Calculated properties

DFT-r2SCAN predicts that an O atom (bonded to 3 Ga; 2.91 Å from the defect) at interstitial H (charge -1; as H on metal; nearest metals Ga at 1.5 Å, Ga at 2.2 Å, Ga at 2.7 Å, Ga at 2.8 Å and Ga at 2.9 Å) in glassy Ga2O3 (remark: not checked against measurements; a learned potential made the glass; usually not the lowest form at this charge; without the cell's charged background, about 0.2 eV higher per unit of positive charge; with the core hole its sign may differ) has an initial-state O 1s binding energy relative to the average for oxygen in the defect-free film of 0.07 eV and a defect-induced initial-state shift in the O 1s binding energy of the same atom of 0.31 eV. DFT-r2SCAN predicts that an O atom (bonded to 1 Ga and 2 Zn; 3.56 Å from the defect) at an O vacancy (charge +2; the missing O was bonded to 2 Ga and 1 Zn; nearest metals Ga at 2.3 Å, Zn at 2.3 Å, Ga at 2.4 Å, Ga at 3.1 Å and Ga at 3.4 Å) in amorphous gallium-zinc oxide (2:1 Ga:Zn) (remark: not checked against measurements; a learned potential made the glass; without the cell's charged background, about 0.2 eV higher per unit of positive charge; with the core hole its sign may differ) has an initial-state O 1s binding energy relative to the average for oxygen in the defect-free film of -0.38 eV and a defect-induced initial-state shift in the O 1s binding energy of the same atom of 0.24 eV.